Calculated properties

According to SevenNet-l3i5 (machine-learned potential), the Sn_Al defect (site 2 of 2) in Al2In3Sb5 in R3m (site fraction 1/8) has a substitution energy of 0.54 eV.
At the optB86b-vdW level, Ga substituting for B (next to 5 B and 1 C) in B13C2 in R-3m (1 in 52) (remark: doubtful: it includes the strain energy of another functional's geometry) shows a substitution energy of 2.43 eV.
According to r2SCAN, Sr substituting for Y (14-fold site) in Y3ZrRh4 in P4/mmm (1 in 12) has a substitution energy of 1.47 eV.
At the mBEEF level, Co substituting for Ni in CuNiP in F-43m (1 in 8) (remark: doubtful: it includes the strain energy of another functional's geometry) shows a substitution energy of 0.24 eV.
According to PBEsol, the P_Se defect (site 3 of 3) in Cd4Se3Te in Pm (site fraction 1/12) has a substitution energy of 1.90 eV.
According to TM, Sn substituting for Ru (site 2 of 2) in 6H-BaRuO3 in P63/mmc (1 in 6) (remark: doubtful: it includes the strain energy of another functional's geometry) has a substitution energy of -1.55 eV.
At the LAK level, the As_Ge defect (site 2 of 3) in GeSi in C2 (site fraction 1/15) (remark: doubtful: it includes the strain energy of another functional's geometry) shows a substitution energy of 0.82 eV.
At the r2SCAN+SOC level, the In_Ge defect in AuGeLa in P-6m2 (site fraction 1/12) (remark: doubtful: it includes the strain energy of another functional's geometry) shows a substitution energy of 0.69 eV.
According to HSE06, the S_As defect (site 1 of 6) in As8Ga3In5 in Pmm2 (site fraction 1/16) (remark: doubtful: it includes the strain energy of another functional's geometry) has a substitution energy of 0.41 eV.
At the HSE06 level, the Cs_K defect (next to 4 Bi, 1 K and 6 Na) in Bi2K3Na3 in P3m1 (site fraction 1/12) shows a substitution energy of 0.35 eV.
At the r2SCAN level, the Cu_Ti defect in C15 Co2Ti (site fraction 1/8) shows a substitution energy of 1.34 eV.
According to r2SCAN+rVV10, the Si_Ga defect (4-fold site) in Ga4O8V in C2/m (site fraction 1/8) has a substitution energy of -2.12 eV.
According to MACE-MPA-0 (machine-learned potential), the Co_Rh defect in CeRh2Si2 in I4/mmm (site fraction 1/10) has a substitution energy of 0.80 eV.
According to HSE06, the Ge_Si defect (5-fold site) in AgAu4Ba2Si3 in C222 (site fraction 1/9) has a substitution energy of -0.22 eV.
According to PBEsol, the Ga_In defect in Al2As3In in Pmn2_1 (site fraction 1/4) has a substitution energy of -0.26 eV.
At the PBEsol level, the Co_Mg defect in hexagonal B2Mg (site fraction 1/8) shows a substitution energy of 0.35 eV.